a-In–Ga–Zn–O with cation ratio In:Ga:Zn = 3:2:1, In atom (with a share of the trapped electrons; neighbours O at 2.12, 2.18, 2.20 and 2.32 Å; nearest metal Ga at 2.68 Å; 2.12 Å from the defect) at an O vacancy (charge 0; the missing O was bonded to 2 In, 1 Ga and 1 Zn; nearest metals Ga at 1.5 Å, In at 2.1 Å, In at 2.6 Å, Zn at 2.9 Å and Zn at 3.0 Å); HSE06 on r2SCAN geometries (remark: such values missed their lab check, which had only other elements; a learned potential made the glass); indium-115 quadrupolar coupling C_Q -233 MHz; EFG tensor asymmetry 0.69
thermal ALD of tungsten on W(110) with WBr5 as the precursor and 1,3-cyclohexadiene as the co-reactant, doses: 10 Pa for 2 s then 100 Pa for 10 s, with 5 s purges, chd: 1,3-cyclohexadiene; a mean-field microkinetic model on optB88-vdW//rev-vdW-DF2 (worse than guessing on published processes) (remark: this model missed its lab check; no growth of W; that may be false, as this functional puts deposition too far uphill; the outcome rests on a by-product's vapour pressure, which is very unsure); net W GPC at 200 °C 0.00 atoms/nm²
N interstitial near the amorphous Al2O3/amorphous InGaZnO4 interface, 1.1 Å into the amorphous InGaZnO4 from interface 1, bonded to 1 Ga + 2 O at charge +3, bonded to 1 Al + 1 Ga + 1 O + 1 Zn at charge -1; HSE06 (remark: one site in one model); net spin polarization N↑ − N↓ in charge state 0 1 μB; d(N–O), shortest bond of the N atom, q = 0 1.313 Å; Q(N) from IAO analysis, charge state 0 -0.43 e; Hirshfeld spin population of the most spin-polarized atom, N, charge state 0 0.60 μB
cubic gallium monoarsenide, (Si_As + Se_As) complex, charge 0, atom: Si with 4 Ga at 2.37 to 2.38 Å, part of the defect; r²SCAN; QTAIM atomic charge of Si in the ground state -0.08 e
(001)-oriented rock-salt MgO/ZnO superlattice, layers alternately 2 and 2 cation planes thick, unstressed cell, SG P4/nmm; PBEsol (remark: not checked against measurements); lowest Γ-point optical phonon frequency (16-atom cell, no LO-TO splitting) 120 cm-1; highest optical phonon frequency at q = 0 (16-atom cell, no non-analytical correction) 566 cm-1
a-In–Ga–Zn–O with cation ratio In:Ga:Zn = 2:3:1, O atom (bonded to 2 In and 1 Ga; 3.44 Å from the defect) at an O vacancy (charge 0; the missing O was bonded to 2 In and 2 Ga; nearest metals Ga at 1.6 Å, In at 2.0 Å, In at 2.2 Å, Ga at 2.2 Å and Zn at 3.5 Å); HSE06 on r2SCAN geometries (remark: such values missed their lab check; a learned potential made the glass); NQCC C_Q for ¹⁷O 6.40 MHz
silicon–fluorine bond scission in Si(OH)3-F on reaction with OH⁻ under aqueous conditions, 2 extra explicit H2O, [etchant] = 1 M, associative pathway; r2SCAN-D4/SMD//B3LYP-D4 (remark: this method missed its lab check; the change with temperature is unreliable); common logarithm of the transition-state theory (TST) rate per bond per second in 1 molar etchant at 80 °C 5.9
reaction cyclo[C(CH)CCCHCH]* → cyclo[CCCCHCH]* + CH* on Al-terminated D023-ZrAl3(110); harmonic transition-state theory on optB88-vdW//rev-vdW-DF2 (remark: the same calculation in rev-vdW-DF2 missed its lab check on barriers); log₁₀ of the forward rate constant kf (s⁻¹) at 200 °C -3.7; log₁₀ of the forward rate constant kf (s⁻¹) at 300 °C -0.7; log₁₀ of the forward rate constant kf (s⁻¹) at 400 °C 1.4; log10(k_rev/s⁻¹) at 300 °C, per site at unit coverages 2.2
clean β-Ga2O3 (010) surface, ordered monolayer of the amine C18H39N (R-NH2 → RNH2*, R = octadecyl); optB88-vdW on rev-vdW-DF2 geometries (remark: not checked against measurements; the uncoated surface has a lower, rebuilt form; a small difference, which magnifies errors; at one density or more, includes a rearrangement of the surface); ΔE_rxn per additional molecule for a coverage change from 1.46 to 2.91 nm⁻² (exothermic if negative) -3.4 eV; ΔE_rxn per additional molecule for a coverage change from 2.91 to 4.37 nm⁻² (exothermic if negative) -3.6 eV
a-In–Ga–Zn–O with cation ratio In:Ga:Zn = 1:3:6, O atom (bonded to 2 Ga and 1 Zn; 3.73 Å from the defect) at interstitial H (charge -1; as H on metal; nearest metals Zn at 1.6 Å, Zn at 1.7 Å, Zn at 2.8 Å, Zn at 2.8 Å and Ga at 2.9 Å); LAK on r2SCAN geometries (remark: such values missed their lab check; a learned potential made the glass; usually not the lowest form at this charge; includes a lasting rearrangement of the glass); NQCC C_Q for ¹⁷O 5.59 MHz
AbBcBbA BcCaCcB-stacked bilayer WSi2N4 with parallel layer orientation, 1 GPa out-of-plane compression, bottom-to-top site notation, anions capitalized; r2SCAN+rVV10 (remark: not checked against measurements); d_int (distance between the layers' facing atomic planes) 2.909 Å; ΔV (top vacuum − bottom vacuum) 163.4 mV; interlayer shear phonon frequency with the layers treated as rigid 17.5 cm-1; interlayer breathing frequency ωLB in the rigid-layer model 33.0 cm-1; change in average atomic-site electrostatic potential from the bottom layer to the top layer 159.5 mV; interlayer charge transfer (electrons moved from the lower to the upper layer) -3.43 ×10¹² cm⁻²
elementary step H2O2* → OOH* + H* on the Ir(111) surface precovered by 2.5 Me-amd nm⁻², 1.61 nm² cell, Me-amd: N,N'-dimethylacetamidinate; rev-vdW-DF2; dTS(O-H), breaking bond 1.37 Å; TS imaginary mode frequency with a frozen slab (absolute value) 999 cm-1; total net Bader charge of the adsorbed species in the TS geometry -0.33 e; change in forward activation energy on including zero-point energy -0.17 eV
monoclinic ZrO2 (P21/c), Cl on O's site next to Si on Zr's site, charge 0, spin 1/2, on the O site with 3 Zr at a mean 2.09 Å, about C1 symmetry, nucleus: Cl with 1 Si at 2.35 Å, 2 Zr at 2.54 Å and 1 O at 2.70 Å, part of the defect, 2.54 Å from the atom with the most spin; r2SCAN on HSE06 geometries (remark: this charge is never the stable one); CQ(³⁵Cl) -20.2 MHz; spin density integrated over the atom's Voronoi cell 0.009 electrons
zinc-blende ZnS, Si_S; r²SCAN (remark: this charge state isn't settled); distance between Si and its nearest neighbor Zn in the +2 charge state 2.28 Å; Si displacement from the ideal lattice site, charge state +2 1.44 Å
rutile tin(IV) oxide (P42/mnm, #136), (N_O + F_O) complex, charge 0, C2v symmetry, local vibrational mode: the highest of 3; r²SCAN (remark: its lab check passed, but had no case like this; may lie within the host's longitudinal optical band); isotopic shift in harmonic frequency on replacing the defect's ¹⁴N with ¹⁵N -21.8 cm-1
reaction Co(acac)2* → Co(CH3C(O)CHC(CH2)O)(acac)* + H* on Si-terminated CoSi2(111) precovered with 16.1 Si per nm², 1.49 nm² cell, acac: acetylacetonate; harmonic transition-state theory on RPBE//rev-vdW-DF2 (remark: may be too fast, as any rise to the separated fragments isn't counted; the reactant is unbound in this method, so this means little); log₁₀ of the forward rate constant kf (s⁻¹) at 200 °C 2.4; log₁₀ of the forward rate constant kf (s⁻¹) at 300 °C 4.1; log₁₀ of the forward rate constant kf (s⁻¹) at 400 °C 5.3
H/graphene (single atom, free-standing sheet, C₆-ring vacancy with its 6 edge atoms replaced by O); rev-vdW-DF2 on r2SCAN+rVV10 geometries (remark: barely checked against measurements); binding energy Eb at the lowest-energy site (with respect to the isolated atom, positive for binding) 1.59 eV; adsorption energy referenced to ½ H2, at the deepest site 0.83 eV; energy relative to an adatom on the pristine sheet, at its deepest site -0.64 eV
zircon-type hafnium(IV) silicate, Be_Hf; HSE06; distance between Be and its nearest neighbor O in the +3 charge state 1.54 Å; Be displacement from the ideal lattice site, charge state +3 1.16 Å; distance between Be and its nearest neighbor O in the +2 charge state 1.55 Å; Be displacement from the ideal lattice site, charge state +2 1.12 Å; distance between Be and its nearest neighbor O in the 0 charge state 1.55 Å; Be displacement from the ideal lattice site, charge state 0 1.17 Å
gaseous V(SiClF2)Cl3; ωB97M-V//ωB97X-D3(BJ); ground-state spin multiplicity 2
gaseous Mo(CO)5(PH3), name: pentacarbonyl(phosphine)molybdenum; PBE0-D3(BJ)//ωB97X-D3(BJ) (remark: not checked against measurements); adiabatic electron affinity (optimised anion fragmented but still loosely held together) 0.69 eV; negative-ion vertical detachment energy (ion made up of loosely held fragments) 2.13 eV
Si–O bond cleavage in Si(OSiH3)(OH)2-OH (a cluster model of SiO2) by H2PO4⁻ in aqueous solution, 3 extra explicit H2O, [etchant] = 1 M, associative pathway; LC-ωPBE-D3(BJ)/SMD//B3LYP-D4 (remark: this method missed its lab check); largest free energy barrier at 25 °C measured from the reactants or any preceding minimum 48.7 kJ mol⁻¹; common logarithm of the transition-state theory (TST) rate per bond per second in 1 molar etchant at 25 °C 4.3
freestanding (010)-oriented nonpolar Pbcn HfO2 thin film with a thickness of 6 cation layers, indices for (a, b, c) = (4.9, 5.7, 5.2) Å, 2 H2O(ads) per 25 Å² on each side; r2SCAN+rVV10 (remark: not checked against measurements; it may have no barrier to the lower form; sensitive to the arrangement of H; only metastable; the k-mesh can miss a band edge); EA (bulk band edge, higher-vacuum-level surface) 1.38 eV; electron affinity from the bulk CBM at the surface with the lower vacuum level 1.35 eV
the reaction SiH2I2* → SiHI2* + H* on Si/Ti-terminated Ti5Si3(0001); rev-vdW-DF2 (remark: this method missed its lab check; the program warned about an electronic state; an adsorbate has partly split; the barrier may be too low, as DFT didn't follow the whole path; it probably has a faster way to split); transition-state energy relative to the adsorbed reactant 0.44 eV
gaseous SnCl3(NEt2), name: trichloro(diethylamido)tin; G0W0@ωB97X-D3(BJ)//ωB97X-D3(BJ) (remark: not checked against measurements); binding energy of occupied level 8, counted from the highest, with levels of like energy grouped 13.6 eV; binding energy of occupied level 9, counted from the highest, with levels of like energy grouped 13.6 eV; binding energy of occupied level 10, counted from the highest, with levels of like energy grouped 14.1 eV; binding energy of occupied level 11, counted from the highest, with levels of like energy grouped 14.8 eV; binding energy of occupied level 12, counted from the highest, with levels of like energy grouped 16.0 eV; binding energy of occupied level 13, counted from the highest, with levels of like energy grouped 16.3 eV
amorphous ternary oxide containing gallium and zinc in a mole ratio of 1 to 5, O atom (bonded to 4 Zn; 2.72 Å from the defect) at interstitial H (charge -1; as H on metal; nearest metals Zn at 1.6 Å, Zn at 1.6 Å, Zn at 2.8 Å, Zn at 2.9 Å and Zn at 3.2 Å); LAK on r2SCAN geometries (remark: such values missed their lab check; a learned potential made the glass; usually not the lowest form at this charge; includes a lasting rearrangement of the glass); NQCC C_Q for ¹⁷O -1.27 MHz
IGZO (ZnInGaO4) (R3m, #160), B_In, charge state +3, 1 unpaired e⁻, B relaxed off-site, ordered model, free-carrier scattering excluded, averaged over directions; r2SCAN + T-matrix and Boltzmann transport (remark: this method missed its lab check on dopants that give free carriers; the defect's scattering is probably a little low; leaves out scattering by the defect's spin or reorientation; the real, disordered material conducts heat much less well); lattice contribution to the thermal conductivity at 300 K with 1 × 10¹⁷ defects per cm³ 24.0 W/(m K); 300 K lattice thermal conductivity at a defect density of 1E18 cm-3 23.7 W/(m K); κL at 300 K with 1 × 10¹⁹ defects/cm³ 22.0 W/(m K); lattice thermal conductivity at 300 K for a defect concentration of 1 × 10²⁰ cm⁻³ 14.7 W/(m K); phononic thermal conductivity at 300 K with 1 × 10²¹ defects per cubic centimetre 6.26 W/(m K)
a-HfO2 between two Ti3AlC(001) contacts, Al atom (bonded to 8 Ti at 2.69 to 3.12 Å, 1 Hf at 2.79 Å and 1 La at 3.18 Å; bonded to the added La; in the electrode's outer plane) at La on Hf's site (2.7 Å into the amorphous HfO2 from the electrode's outer plane) in a stack; r2SCAN ΔSCF (remark: atoms' shifts narrowly missed their lab check; one small model of the interface; the stack's own moments are left out; the frozen core made Al's shifts 12% off in test molecules); Al 2p core-level shift (CLS) referenced to the mean binding energy within the electrode in the absence of the defect -0.59 eV
the second intermediate in the aqueous cleavage of the Si-N bond of SiF3-NHSiH3 (a cluster model of silicon nitride) by water, 1 further explicit water, in pure water, associative path; at this point: adduct; ωB97M-V/SMD//B3LYP-D4; Si–N(leaving group) Wiberg bond index 0.42; partial charge on the central Si from IAO population analysis 2.01 e; q_IAO(leaving N) -0.95 e; bond order (Wiberg) of the new Si–O linkage 0.76
amorphous Ga-Zn oxide (Ga:Zn = 1:1), Zn atom (bonded to 4 O; 3.83 Å from the defect) at interstitial H (charge -1; as a hydroxyl; nearest metals Ga at 2.4 Å, Ga at 2.6 Å, Zn at 2.7 Å, Ga at 2.8 Å and Ga at 2.8 Å); HSE06 on r2SCAN geometries (remark: such values missed their lab check; a learned potential made the glass; metals trap two of the electrons; the sign means little, as η is near 1); zinc-67 quadrupolar coupling C_Q 8.6 MHz
reaction Ru(CH3)Cp(CO)2* → Ru(CH3)(CO)2* + (Cp)* on Ru(0001) precovered with 10.1 H per nm², in-plane cell area 1.59 nm²; r2SCAN+rVV10//rev-vdW-DF2 (remark: the same calculation in rev-vdW-DF2 missed its lab check on clean surfaces' barriers; the search may have missed a lower arrangement of the layer; DFT didn't follow the whole path; the clean surface's value is doubtful; it binds differently on the clean surface); ETS(covered) − ETS(clean), both relative to the gas phase 0.41 eV
θ-aluminium oxide (C2/m, #12), H_i, charge +1, Cs symmetry, local vibrational mode: the highest of 2, mainly a stretch of O-H; HSE06 at r2SCAN's lattice; vibrational frequency in the harmonic approximation 3671 cm-1
the reaction Mo((CH3)3CN)2Cl2* → Mo(CH3C(CH2)(CH3)N)((CH3)3CN)Cl2* + H* on Mo(110) precovered with 9.1 NH per nm², 1.75 nm² cell; r2SCAN+rVV10//rev-vdW-DF2 (remark: the same calculation in rev-vdW-DF2 missed its lab check on clean surfaces' barriers; the layer rearranges into a higher form than its reference, and a lower one may exist; the layer has a lower arrangement that the search missed); transition-state energy relative to the adsorbed reactant 0.99 eV